DFT results

According to r2SCAN+rVV10, R-3m NaRhO2(10-14) on Pnma Mg2SiO4(100) has a work of separation (WoS) of 1.48 J/m2, a closest atomic contact across the interface of 1.94 Å and an interface dipole barrier of 0.788 eV. At the r2SCAN+rVV10 level, P21/c ZrO2(110) on P4/nmm NaMgAs(101) shows a work of separation (WoS) of 1.08 J/m2, a closest atomic contact across the interface of 1.93 Å and an interface dipole barrier of 0.272 eV. According to r2SCAN+rVV10, KTbS₂ (101̄4) (R3̄m)/Mg₂Sn (111) (Fm3̄m), fit 2 has a work of separation (WoS) of 0.703 J/m2, a closest atomic contact across the interface of 2.51 Å and an interface dipole barrier of -0.835 eV. According to r2SCAN+rVV10, Au (111)/Nb₂O₅ (111) (remark: this method failed a lab check: a work of adhesion's change between two substrates) has an interfacial cleavage energy of 0.490 J/m2, a work of adhesion (limited to the metal's work of cohesion) of 0.488 J/m2 and an angle of contact of 127 degrees. At the r2SCAN+rVV10 level, Pt₃Te₄ (0001) (R3̄m)/Ta₂O₅ (110) (C2/c) (remark: this method failed a lab check: work of separation) shows a work of separation (WoS) of 0.508 J/m2. At the r2SCAN+rVV10 level, P21/m HfSe3(10-1) on I4/mmm La2O2Te(103) shows a work of separation (WoS) of 0.710 J/m2, a closest atomic contact across the interface of 2.09 Å and an interface dipole barrier of 1.14 eV. At the r2SCAN+rVV10 level, P63/mmc Zr(10-10) on Pnma PtSi(101) shows a work of separation (WoS) of 4.23 J/m2, a closest atomic contact across the interface of 2.63 Å and a junction contact potential of -1.31 eV. According to r2SCAN+rVV10, Ni₃Si (100) (Pm3̄m)/SnTe (100) (Fm3̄m) (remark: this method failed a lab check: work of separation) has a work of separation (WoS) of 2.30 J/m2.